At the DFT (r2SCAN) level, AgZn₄Ga₂ (P1) shows a number of 4d electrons per silver atom in filled states of 9.8, an occupied Ag 4d band center relative to the Fermi level of -5.43 eV, a number of 3d electrons per zinc atom in filled states of 10, an occupied Zn 3d band center relative to the Fermi level of -7.87 eV, a number of 4s electrons per gallium atom in filled states of 1.5 and an occupied Ga 4s band center relative to the Fermi level of -6.37 eV.
According to r2SCAN+rVV10, Zr₃TeCl₇ (P3m1) has a principal component of the electric field gradient at the zirconium site of -2.55 ×10²¹ V/m², an asymmetry parameter of the electric field gradient at Zr of 0.17, a magnitude of the Zr quadrupole coupling constant of 10.8 MHz, a Zr NQR frequency ν_NQR (highest line) of 3.23 MHz, a principal component of the electric field gradient at the tellurium site of 3.56 ×10²¹ V/m² and an asymmetry parameter of the electric field gradient at Te of 0.04.
According to r2SCAN+rVV10, CsRb₂InAs₂ (Ibam) has a volume per atom of 38 A^3/atom.
At the DFT (r2SCAN) level, Y₂AgAu (P4/mmm) (remark: metallic, and in good metals electrons carry most of the heat) shows a ratio of bulk modulus to shear modulus of 2.56, a longitudinal sound velocity of 3.84 km s⁻¹, a sound velocity v_T (shear mode) of 1.95 km s⁻¹, a Debye sound velocity v_D of 2.18 km s⁻¹, a T_Debye of 227 K and a theoretical minimum κ_L of 0.53 W/m·K.
According to DFT (r2SCAN), Ba₂Au₇Ge (P-4m2) has a g(E_F) of 0.26 per eV per atom.
According to r2SCAN+rVV10, La₄Pd₃Bi₈ (P-4m2) has a mean Bader effective charge Q_B of La of 1.49 e, a mean Bader effective charge Q_B of Pd of -0.69 e and a mean Bader effective charge Q_B of Bi of -0.49 e.
According to DFT (r2SCAN), Ir₂CuZn₅ (I4/mmm) has a volume per atom of 13 A^3/atom.
At the r2SCAN+rVV10 shifted to the HSE06 gap level, Sr₂SnSe₃ (C2/c) shows a refractive index extrapolated to infinite wavelength of 2.71, an electronic dielectric constant of 7.34, a real part of the complex refractive index at 589 nm of 3.29, a long-wavelength birefringence of 0.242, a Δn(589 nm) of 1.042 and a lowest photon energy with direct absorption coefficient α_dir ≥ 1 μm⁻¹ of 2.24 eV.